DFT results

Ti₃Si₄C₇ (space group R3m, rhombohedral), +1% biaxial strain in the (10-10) plane; r2SCAN meta-GGA; strain-induced change in total energy: 3.092 meV/atom; average of the two in-plane principal stresses (tension taken as positive): 4.255 GPa
KHO (space group Cmc2₁, orthorhombic); DFT (PBEsol); lowest zone-center optical phonon frequency (negative if imaginary): 74.85 cm^-1; average ε∞: 2.566; directionally averaged long-wavelength refractive index: 1.602; vs measured: KHO (P21/m): refractive index 1.492 (at 589 nm, middle principal value)
PbB2HfO6 (space group R-3); DFT-LDA; E_f: -2.90 eV/atom
CuNiMo (space group P6̄m2, hexagonal); DFT (PBEsol); bulk modulus B0: 240 GPa
Ni₉Pt₂Mn (space group P3̄m1, trigonal); AM05 (remark: doubtful: it includes the strain energy of another functional's geometry); alloy formation enthalpy from the Pm3̄m parent compounds MnNi₃ and PtNi₃: 6.104 meV/atom
MgNi₂FeN (space group P4/mmm, tetragonal); SevenNet-l3i5 (machine-learned potential); elastic stiffness constant C44: 37.30 GPa; Hill-averaged Poisson ratio: 0.339; isotropic aggregate VP: 5.843 km s⁻¹; shear sound speed (polycrystalline): 2.886 km s⁻¹; elastic Debye temperature θD: 431.5 K
zirconium monogermanide (space group P6₃/mmc, hexagonal); DFT (PBEsol); room-temperature resistivity: 27.7 μΩ cm; vs measured: ZrGe (Pnma): resistivity 61.8 μΩ cm (298 K)
Ga2Al2P3As (space group P3m1); DFT-LDA; E_f: -0.49 eV/atom
Ir₂Sc₃Hf (space group Fmm2, orthorhombic); r2SCAN meta-GGA; lowest zone-center optical phonon frequency (negative if imaginary): 99.39 cm^-1
Al₅P₄Sb (space group R3m, rhombohedral); PET-OMAD-S (machine-learned potential); elastic stiffness constant C44: 33.15 GPa; Hill-averaged Poisson ratio: 0.292; empirical-model Hv: 5.418 GPa; isotropic aggregate VP: 6.515 km s⁻¹; shear sound speed (polycrystalline): 3.529 km s⁻¹; elastic Debye temperature θD: 418.8 K
IrNbMo₂ (space group P4₂/mmc, tetragonal); DFT (PBEsol); DOS near EF (about ±0.2 eV): 1.194 states/eV per atom; arithmetic mean of the Voigt and Reuss shear moduli: 115.1 GPa; E_Hill: 303.8 GPa; elastic stiffness constant C11: 519.9 GPa; elastic stiffness constant C12: 171.8 GPa; elastic stiffness constant C13: 164.2 GPa
Ag₃Sc₂ (space group I4/mmm, tetragonal), at 7.5 GPa; HSE06 hybrid DFT (remark: without LO-TO splitting); ω_max(Γ): 260 cm^-1
AuPtRhLu (space group Pmmm, orthorhombic); DFT (PBEsol); E_f: -0.80 eV/atom
SrBa₄O₅ (space group I4/m, tetragonal); HSE06 hybrid DFT; computed Eg: 3.48 eV
AuPdSr₂N (space group P4/mmm, tetragonal); PET-MAD-S 1.6 (machine-learned potential); lowest zone-center optical phonon frequency (negative if imaginary): -71.80 cm^-1
SiGe₄C (space group P3m1, trigonal), +2.25% uniaxial strain along [1-100]; DFT (PBEsol) (remark: without LO-TO splitting); ω_max(Γ): 632 cm^-1
stannite-type SnHgCu₂S₄; DFT (PBEsol); V/N: 20.8 Å³ per atom
AlIn₂BAs₄ (space group Amm2, orthorhombic), at 4 GPa; DFT (PBEsol) (remark: without LO-TO splitting); ω_max(Γ): 562 cm^-1
HgMgTe₂ (space group Pmn2₁, orthorhombic); AM05; electron effective mass: 0.05 m₀
Os₂SrO₆ (space group P3̄1m, trigonal); DFT (PBEsol) (remark: without LO-TO splitting); ω_max(Γ): 654 cm^-1
Ru₃WTa₂ (space group Amm2, orthorhombic); PET-MAD-S 1.6 (machine-learned potential); lowest zone-center optical phonon frequency (negative if imaginary): 81.75 cm^-1
ZnPdLa₂As₂O₂ (space group P4̄m2, tetragonal), +0.8% uniaxial strain along [100]; DFT (PBEsol) (remark: without LO-TO splitting); ω_max(Γ): 414 cm^-1
elpasolite AlLiK₂H₆, +1.6% biaxial strain in the (001) plane; r2SCAN meta-GGA; V/N: 12.0 Å³ per atom
ZnCaSi₂ (space group R3̄m, rhombohedral); PET-OMAD-S (machine-learned potential); lowest zone-center optical phonon frequency (negative if imaginary): 127.4 cm^-1
Co₅Nb (space group Cmmm, orthorhombic); SevenNet-l3i5 (machine-learned potential); V/N: 11.8 Å³ per atom
TaCu3 (space group Fm-3m); DFT (PBEsol); Hill-averaged Poisson ratio: 0.378
ScRbC₂S₄O₂ (space group P1̄, triclinic); DFT (PBEsol); elastic Debye temperature θD: 259.3 K
AlSc₃AsS₃ (space group Immm, orthorhombic); DFT (PBEsol); E_f: -1.51 eV/atom
RuVNb (space group I4mm, tetragonal); HSE06 hybrid DFT; lowest zone-center optical phonon frequency (negative if imaginary): 165.2 cm^-1
AlGaSrTe₄ (space group P4/nbm, tetragonal), on the lattice of BaGaAlTe4; HSE06 hybrid DFT; computed Eg: 1.72 eV
Mg3Ga2O6 (space group R3m), -2.4% biaxial strain in the (0001) plane, other dimensions held; r2SCAN meta-GGA; mean nearest-neighbour (NN) spacing: 1.915 Å; shortest Mg–neighbor distance in the first coordination shell: 1.911 Å; longest Mg–X distance (X = first-shell neighbor): 1.946 Å
InZnMg₂ (space group Cmmm, orthorhombic), on the lattice of Mg2AuIn; HSE06 hybrid DFT; DOS near EF (about ±0.2 eV): 0.340 states/eV per atom